Calculated properties

Compound, Space group, Case, Functional, Remark, Result
hydroxylated (0001) slab of hexagonal La₂O₃ (OH coverage: 10.0 nm⁻²), -, "N atom (in C8H24N4Ta; bonded to 2 C and Ta; accepting an H bond from O; one of 4 alike) of the adsorbed product of the step O-H* + Ta(NMe2)5 → O-Ta(NMe2)4* + HNMe2, coverage 0.83 per nm²", HSE06 ΔSCF on r2SCAN+rVV10 geometries, "not checked against measurements; one of several forms of this termination; the surface is metastable, as it has a lower form; the product may have lower forms; a little less sure, as it converged slowly", "N 1s binding energy shift with respect to N bonded to 2 C and Ta in gaseous pentakis(dimethylamido)tantalum, average of 5 such atoms -1.64 eV"
α-cristobalite SiO₂(101) with 4.9 Q³ silanols/nm², -, "N atom (in C10H24N3O3W; bonded to 2 C and W) of the adsorbed product of the step O-W(NtBu)2(NMe2)* + O3 → O-W(NtBu)2(NMeCH2-OOOH)* (earlier: W(NtBu)2(NMe2)2 binds at O-H and loses NMe2 as HNMe2), coverage 0.61 per nm²", HSE06 ΔSCF on r2SCAN+rVV10 geometries, not checked against measurements; the product may have lower forms, core-level N 1s binding-energy shift relative to N bonded to 2 C and W in gaseous W(NtBu)2(NMe2)2 0.89 eV
Si3N4 on Si(001), -, N atom (bonded to 3 Si at 1.67 to 1.73 Å; 4.3 Å from the defect's centre; 3.7 Å into the amorphous Si3N4 from the other interface) at interstitial H (charge -1; 4.6 Å into the amorphous Si3N4 from the interface) in a stack, HSE06 ΔSCF, atoms' shifts narrowly missed their lab check; one small model of the interface, N 1s BE shift vs. the same atom without the defect -0.16 eV
zinc-blende ZnS(110) with a monolayer of H₂S (one per top-layer Zn) that is one-third dissociated to SH and H, -, "N atom (in NH4, which has no bond to the surface; bonded to 4 H; donating 3 H bonds to S) of reacted NH3 (turned into NH4 (with H from the slab, with no bond to the surface)), coverage 0.82 per nm²", PBEsol ΔSCF on r2SCAN+rVV10 geometries, "not checked against measurements; the surface is metastable, as it has a lower form; other products may be lower", nitrogen 1s core-electron binding energy shift (ΔCEBE) from N bonded to 3 H in gaseous NH₃ 1.35 eV
H-covered Si(100)-p(2×1) with all dimers doubly occupied (one H per dimer Si), -, "N atom (in C9H24HfN3; bonded to 2 C and Hf; one of 3 alike) of the adsorbed product of the step Si-H* + Hf(NEtMe)4 → Si-Hf(NEtMe)3* + HNEtMe, coverage 0.85 per nm²", PBEsol ΔSCF on r2SCAN+rVV10 geometries, not checked against measurements; the product may have lower forms, N 1s core-level shift relative to N bonded to 2 C and one Hf in gas-phase Hf(NEtMe)4 -0.03 eV
"Ru(0001)-p(2×2)-O (θ = 1/4, hcp sites)", -, "N atom (bonded to H and 2 C, and to Ru of the surface) of intact adsorbed HNEtMe, coverage 0.99 per nm²", RPBE ΔSCF on r2SCAN+rVV10 geometries, not checked against measurements, "core-level N 1s binding-energy shift (relative to N bonded to H and 2 C in gaseous HNEtMe, after adding the adsorbate-free surface's work function) 0.06 eV"
pristine Pt(111), -, "N atom (in H3N2; bonded to 2 H and N, and to Pt of the surface) of the adsorbed product of the step N2H4 → NHNH2* + H* (N2H4 dissociates at a bond to H), coverage 0.94 per nm²", r2SCAN ΔSCF on r2SCAN+rVV10 geometries, not checked against measurements; the program warned about the relaxation's electronic state; the product may have lower forms, "N 1s CLS (reference: N bonded to 2 H and N in N₂H₄ gas, adsorbate-free surface WF added) 0.48 eV; initial-state contribution to the N 1s core-level shift relative to N bonded to 2 H and N in gas-phase N₂H₄ (work function of the adsorbate-free surface added) 4.29 eV; screening contribution to the N 1s binding energy shift with respect to N bound to 2 H and N in gaseous N₂H₄ (adsorbate-free surface work function added) -3.81 eV"
p(2×2) asymmetric-dimer reconstruction of clean Ge(100), -, "N atom (in C6H18N3Zr; bonded to 2 C and Zr, and to Ge of the surface) of the adsorbed product of the step Zr(NMe2)4 → Zr(NMe2)3* + NMe2*, coverage 0.78 per nm²", HSE06 ΔSCF on r2SCAN+rVV10 geometries, not checked against measurements; the product may have lower forms, N 1s CLS (reference: N coordinated to 2 C and 1 Zr in a free Zr(NMe2)4 molecule) 1.12 eV
monoclinic HfO₂ with a fluorinated (001) face carrying bridging fluorine at an areal density of 7.6 nm⁻², -, "N atom (bonded to H and 2 C, and to Hf of the surface; donating an H bond to O) of intact adsorbed HNMe2, coverage 0.95 per nm²", PBEsol ΔSCF on r2SCAN+rVV10 geometries, "not checked against measurements; one of several forms of this termination; the surface is metastable, as it has a lower form", N 1s binding energy shift referenced to N bonded to H and 2 C in gaseous HNMe2 0.68 eV
BN, F-43m, "point defect Sc_B, charge 0, atom: N with 3 B at 1.51 Å and 1 Sc at 1.89 Å, 1.9 Å from the defect", HSE06 ΔSCF on r2SCAN geometries, such values missed their lab check, ΔBE(N 1s) vs. defect-free bulk -1.19 eV
Si₃N₄/Al₀.₂₅Ga₀.₇₅N structure with polar interfaces, -, N atom (bonded to 2 Al at 1.83 to 1.84 Å and 2 Ga at 1.91 to 2.20 Å; 2.5 Å from the defect's centre; 1.5 Å into the Al0.25Ga0.75N from the interface at the N face (000-1) of Al0.25Ga0.75N) at an N vacancy (charge -1; 3.3 Å into the Al0.25Ga0.75N from the interface at the N face (000-1) of Al0.25Ga0.75N) in a stack, r2SCAN ΔSCF on HSE06 geometries, atoms' shifts narrowly missed their lab check; one small model of the interface, N 1s core-level shift relative to the mean binding energy inside defect-free Al₀.₂₅Ga₀.₇₅N -1.37 eV
bare Cu(111), -, "N atom (bonded to C and Mo) of intact adsorbed Mo(NtBu)2(NMe2)2, coverage 0.67 per nm²", PBEsol ΔSCF on r2SCAN+rVV10 geometries, "not checked against measurements; a charge-transfer final state, so the main line may lie higher", "core-level N 1s binding-energy shift (relative to N bonded to C and Mo in gaseous Mo(NtBu)2(NMe2)2, after adding the adsorbate-free surface's work function) 0.10 eV"